K₂ScSbS₄ (P2/m, no. 10) / DFT-r2SCAN / average high-frequency dielectric constant 6.557 / polarization-averaged long-wavelength refractive index 2.561
Ba2La4S5O3 (Cm) / DFT-PBEsol / average high-frequency dielectric constant 5.054 / polarization-averaged long-wavelength refractive index 2.248
CdAl₄As₄Se (R3m, no. 160) / r2SCAN+D3(BJ) / average high-frequency dielectric constant 7.936 / polarization-averaged long-wavelength refractive index 2.817 / birefringence (n_e − n_o) 0.049
BaSrMo2O8 (I-4m2) / LDA+U / average high-frequency dielectric constant 3.308 / polarization-averaged long-wavelength refractive index 1.819 / birefringence (n_e − n_o) 0.119
Ba₂La₂O₂Se₃ (C2/m, no. 12) / DFT-r2SCAN / average high-frequency dielectric constant 4.976 / polarization-averaged long-wavelength refractive index 2.231
GaVO4 (I41/amd), on the lattice of ScVO4 / AK13 / average high-frequency dielectric constant 4.841 / polarization-averaged long-wavelength refractive index 2.200 / birefringence (n_e − n_o) 0.049
NaLa₂TaS₆ (P2₁/c, no. 14) / DFT-r2SCAN / average high-frequency dielectric constant 7.435 / polarization-averaged long-wavelength refractive index 2.727
Y₂Cl₂I₃Br (P1, no. 1) / HLE16 / average high-frequency dielectric constant 3.029 / polarization-averaged long-wavelength refractive index 1.740
Be₃MgCd₂Se₆ (C2, no. 5) / DFT-r2SCAN / average high-frequency dielectric constant 5.704 / polarization-averaged long-wavelength refractive index 2.388
MgScNS (P4/mmm, no. 123) / DFT-PBEsol (remark: doubtful: two programs disagree under PBEsol) / average high-frequency dielectric constant 9.918 / polarization-averaged long-wavelength refractive index 3.149
Cs₂PbCl₃I (I4mm, no. 107) / DFT (LDA) (remark: doubtful) / average high-frequency dielectric constant 3.498 / polarization-averaged long-wavelength refractive index 1.870
HgBeZn₂S₄ (R3m, no. 160) / DFT-PBEsol (remark: doubtful) / average high-frequency dielectric constant 6.827 / polarization-averaged long-wavelength refractive index 2.613